Simulation summary

According to r²SCAN+rVV10, C11H12N2OS (P-1) has an electron effective mass me* at 9° to [1−10] of 6.5 m0, an electron effective mass me* at 12° to [110] of 11 m0 and an effective mass of electrons at an angle of 5° to the crystallographic c axis of 42 m0.

At the r2SCAN meta-GGA level, Ag3S2Br2 (C2/m, monoclinic) shows a width of the energy range where the principal components of Re ε differ in sign of 0.34 eV and an average interband contribution to Im(ε) in the 800–2500 nm range of 5.9.

At the r2SCAN meta-GGA level, Pd5Sb2Te2 (C2/m, monoclinic) shows an imaginary part of the interband dielectric function at 0.5 eV of 85, an imaginary part of the interband dielectric function at 0.75 eV of 72, an imaginary part of the interband dielectric function at 1 eV of 49, an imaginary part of the interband dielectric function at 1.25 eV of 35, an imaginary part of the interband dielectric function at 1.5 eV of 28 and an imaginary part of the interband dielectric function at 2 eV of 16.

At the r2SCAN meta-GGA level, TaFeB4 (P6/mmm) shows a density of states at the Fermi level of 0.20 per eV per atom.